Calculated properties

| formula | theory | length of the breaking C-Br bond in the transition state [Å] | magnitude of the imaginary vibrational wavenumber at the saddle point, slab kept rigid [cm⁻¹] | total net Bader charge of the adsorbed species in the TS geometry [e] | zero-point energy correction to the forward activation energy [eV] |
|---|---|---|---|---|---|
| decomposition of surface-bound CH$_{3}$Br to surface-bound CH$_{3}$ and bromine adatom on Mo(111) | rev-vdW-DF2 | 2.23 | 151 | -0.30 | -0.05 |
| CH$_{3}$Br* ⟶ CH$_{3}$* + Br* at the Al-terminated (110) facet of γ-phase TiAl | rev-vdW-DF2 | 2.49 | 350 | -0.50 | -0.07 |
| surface reaction CH$_{3}$Br(a) → CH$_{3}$(a) + Br(a) on the N termination of ε-TaN(10-11) | rev-vdW-DF2 | 2.78 | 118 | -0.49 | -0.10 |